Within HSE06-D3(BJ)//r2SCAN+rVV10 with a CCSD(T) cluster correction, the reaction O-H* + BF3 → O-BF2* + HF (first ligand exchange) on α-cristobalite SiO2(101) surface with 4.9 single silanol groups/nm² (lateral cell size 1.63 nm²) (remark: r2SCAN+rVV10 missed its lab check on barriers) is found to have an activation energy from the adsorbed state of 0.74 eV, an ETS relative to the separated reactants of 0.11 eV, a reverse activation energy relative to the adsorbed products of 0.66 eV and an overall barrier height including desorption, max(Ej − Ei) over all states i and later states j of 0.74 eV.